Calculated properties

Crystal; Space group; Functional; Density of states effective mass for electrons [m0]; Nc at 300 K [cm⁻³]; E_CB2 − E_CB1 [eV]; Hole effective mass [m0]; Hole DOS effective mass [m0]; Hole effective density of states (Nv) at 300 K [cm⁻³]
ThRbSe2F; P21/m; r²SCAN+rVV10; 2.7; 1.1e+20; 0.24; 4.6; 9.6; 7.5e+20
CsLaW2O8; C2/c; r²SCAN; 5.9; 3.6e+20; 0.05; 3.5; 4.4; 2.3e+20